DFT results

BiO2 in Pmc21 was studied in r2SCAN, where its average Bader charge of Bi equals 2.26 e and its average Bader charge of O equals -1.13 e.
Ba2SrCaS4 in P2/m was studied in r2SCAN+rVV10, where its valence-band separation E_v1 − E_v2 equals 0.00 eV.
CuRhTeO6 in C2/c, No. 15 was studied in r2SCAN+U, where its magnitude of the spin contribution to the copper magnetic moment in the presence of SOC equals 0.74 Bohr magnetons, its magnitude of the spin contribution to the rhodium magnetic moment in the presence of SOC equals 0.45 Bohr magnetons and its spin contribution to the total magnetic moment with SOC equals 1.98 μB per formula unit.
Within HSE06, B3 magnesium selenide is found to have a computed electronic band gap of 3.67 eV. In the lab, it shows a band gap of 4.0 eV (zincblende).
Within r2SCAN+rVV10, RbLiZnBr4 in P21/m, No. 11 is found to have an average Bader volume per Rb atom of 29.2 Å³, an average Bader volume per Li atom of 4.0 Å³, an average Bader volume per Zn atom of 13.4 Å³ and an average Bader volume per Br atom of 40.3 Å³.
Within r2SCAN, PrSmO2Cl2 in P4mm, No. 99 is found to have an ab-plane hole mass of 1.8 m_e and a c-axis hole effective mass of 7.2 m_e.
Within HSE06, LiPdCl4 in P-1, No. 2 is found to have a computed E_g^dir of 1.96 eV.
Within r2SCAN, BaMg2Ni9 in R-3m is found to have a density of states at the Fermi level of 0.83 per eV per atom.